Calculated properties

Calculations on the 12 O atoms (those within 4 Å of the defect) at an O vacancy (charge 0; the missing O was bonded to 2 In and 2 Zn; nearest metals In at 1.5 Å, Zn at 2.3 Å, In at 2.3 Å, Zn at 3.3 Å and Ga at 3.4 Å) in underdense amorphous InGaZnO₄ of density 5.24 g/cm³ with DFT-r2SCAN (remark: not checked against measurements; a learned potential made the glass) yield a site-averaged initial-state O 1s CLBE shift relative to the same sites without the defect of 0.01 eV.